optB88-vdW//r2SCAN+rVV10 run on (111) face of TiN with a complete NH adlayer in the bulk-continuation nitrogen sites, reaction N-H* + Ru(EtCp)2 → N-Ru(EtCp)* + EtCpH (Ru(EtCp)2 = bis(ethylcyclopentadienyl)ruthenium), supercell area of 0.93 nm² (remark: r2SCAN+rVV10 missed its lab check on barriers; a structure isn't fully relaxed; crowded by its periodic images; the path was followed in a higher electronic state) finished: transition-state energy relative to the adsorbed state = 3.06 eV, TS energy relative to separated reactants = 1.87 eV
LDA run on monoclinic (P21/c) HfO2 with Al on 6.25% of the cation sites and Ta on 6.25% of the cation sites, stress-free, one quasi-random Hf28Al2Ta2O64 cell (remark: not checked against measurements) finished: one third of the trace of the optical dielectric tensor = 4.98
ωB97M-V/C-PCM//B3LYP-D4 run on the aqueous cleavage of the Si-Si bond of Si(SiH3)2(OH)-SiH3 (a cluster model of silicon) by water (helped by NH3), 3 further explicit waters, etchant at 1 mol/L, associative path (remark: this method missed its lab check) finished: reactant-complex free energy at 25 °C, referenced to the free reactants = 22.0 kJ mol⁻¹, free energy of TS1 (Si–O formation with H transfer) relative to the isolated reactants at 25 °C = 67.4 kJ mol⁻¹, free energy of intermediate 1 (adduct) at 25 °C with respect to the separated reactants = 53.1 kJ mol⁻¹, second-intermediate free energy referenced to the free reactants (bond broken, entering group bonded to the centre, 25 °C) = 41.3 kJ mol⁻¹, TS3 free energy referenced to the free reactants (H transfer, 25 °C) = 44.0 kJ mol⁻¹, Gibbs free energy change from the separated reactants to the product complex at 25 °C = -61.0 kJ mol⁻¹
HSE06 run on O vacancy in the vicinity of the a-InGaZnO4/a-SiO2 interface, 0.3 Å deep in the a-SiO2 layer measured from interface 1, bonded to 1 In, 1 Si and 1 Zn (remark: one site in one model; one charge is only metastable; a nearby site is lower; a lower state of another sort isn't counted; not converged with the cell's size; this method missed its lab check) finished: trap energy E_T − E_V for the +2/0 transition, with respect to the a-SiO2 valence band = 3.09 eV, conduction band minimum of amorphous SiO2 minus the (+2/0) charge transition level = 4.38 eV
PBE0-D3(BJ)/SMD//B3LYP-D4 run on H3PO4-mediated water attack that cleaves the Si–O bond of Si(OSiH3)(CH3)2-OSiH3 (a molecular model of a low-κ organosilicate) in aqueous solution, adduct-free direct pathway, 1 M etchant, 3 added explicit waters (remark: this method missed its lab check) finished: free energy of activation ΔG_act (25 °C, max. rise from reactants or any prior minimum) = 102.5 kJ mol⁻¹, log10 of the pseudo-first-order Eyring rate constant per bond in s⁻¹ at 25 °C and 1 mol/L etchant = -5.2
PBEsol run on cerium-doped tetragonal-phase ZrO2 (P42/nmc), doping level 12.5% of cation sites, ε_xx = ε_yy = -2% referred to the polar phase's (001) plane, this phase's own lowest-energy orientation, one SQS realization, Zr28Ce4O64 (remark: not checked against measurements) finished: one third of the trace of the optical dielectric tensor = 5.91
r2SCAN+rVV10 run on otherwise clean Si(001)-2×1, band of the Ge-H stretch of GeH bonded to Ge and two Si (2 modes per cell) at the reacting site before the step H* + H* → H2(g) (at the two atoms of one dimer (Ge-H and Ge-H)), 2.4 nm² cell finished: harmonic wave number of the lowest-energy mode in the band = 2074 cm⁻¹, highest harmonic normal-mode frequency within the band = 2082 cm⁻¹
r2SCAN-D4//ωB97X-D3(BJ) run on gas-phase electron-impact dissociative ionization e + GaOBr → GaO⁺ + Br + 2e (remark: not checked against measurements) finished: thermochemical threshold at 0 K = 13.15 eV
RPBE//r2SCAN+rVV10 run on initially bare diamond(100), with symmetric dimers (2×1), after adsorbing 4.0 F per nm², 1.01 nm² cell (remark: r2SCAN+rVV10 missed its lab check on level shifts; r2SCAN+rVV10's magnetism here may be an artefact) finished: vacuum level shift relative to the unmodified surface, referenced to the electrostatic potential deep in the slab = 0.48 eV
rev-vdW-DF2//r2SCAN+rVV10 run on amorphous TiO2 with 4.1 OH/nm², reaction O-H* + HfCl4 → O-HfCl3* + HCl at a full inhibitor layer of pyridine (bound by pyridine + H* → C5H6N*; 1.4 per nm²), supercell area of 1.46 nm² (remark: not checked against measurements; includes a rearrangement of the surface; one patch of a glass that a learned potential made; the reference layer relaxed to a lower form) finished: reaction energy from the separated reactants to the separated products = -0.26 eV
r2SCAN on r2SCAN+rVV10 geometries run on amorphous SiO2 with 4.1 OH groups/nm², adsorbed product of the step O-H* + SiMe3(NC4H8) → O-SiMe2(NC4H8)* + CH4, adsorbate coverage of 0.69 per nm² (remark: one small patch, and a learned potential made the glass; the surface is metastable, as it has a lower form; the product may have lower forms) finished: change in vacuum level on adsorption (after minus before) = -0.37 eV
HSE06 on r2SCAN geometries run on amorphous InGaZnO4 of low density (5.53 g/cm³), O atom (bonded to 2 In and 1 Ga; 3.53 Å from the defect) at an O vacancy holding one H (charge +1; as H on metal; the missing O was bonded to 3 In and 1 Zn; nearest metals In at 1.8 Å, In at 2.5 Å, In at 2.8 Å, In at 2.9 Å and Zn at 3.0 Å) (remark: such values missed their lab check; a learned potential made the glass) finished: ¹⁷O quadrupole coupling constant (C_Q) = 5.19 MHz
r2SCAN run on bcc Mo(110) / 4 atomic planes of fcc Ir(111) / bcc Mo(110) junction, lowest layer named first, shared in-plane supercell holding 14:15:14 surface cells, peak strain 1.5%, angle between close-packed rows across the lower interface 11°, across the upper 11° (remark: an idealized interface) finished: interlayer spacing at the Ir/top Mo interface = 2.28 Å, d_min(Ir–Mo) at the top Ir/Mo interface = 2.48 Å
HSE06 on r2SCAN geometries run on amorphous In-Ga-Zn oxide (In:Ga:Zn = 5:1:3), In atom (bonded to 6 O at 2.13 to 2.32 Å), defect-free, quenched sample 4 (remark: such values missed their lab check, which had only other elements; a learned potential made the glass) finished: ¹¹⁵In quadrupolar coupling constant C_Q = 120 MHz
ωB97M-V//ωB97X-D3(BJ) run on gas-phase electron-impact dissociative ionization e + ReO2H → ReO2⁺ + H + 2e (remark: not checked against measurements; a ground state's spin is unsure) finished: thermochemical threshold at 0 K = 12.67 eV
HSE06 run on As dangling-bond defect (two As–Ga back bonds, one As–In) after F addition, in the interfacial region of Al2O3 on In0.5Ga0.5As(110), In0.5Ga0.5As side, 0.6 Å from interface 1, i.e. the upper (110) face of In0.5Ga0.5As meeting Al2O3 (remark: one site in one model; one charge is only metastable; a lower structure may be missing; the passivant doesn't stay bonded at the defect; the defect moves or rebonds away from this site; this method missed its lab check) finished: defect transition level (-1/-2) above E_V of In0.5Ga0.5As = -0.06 eV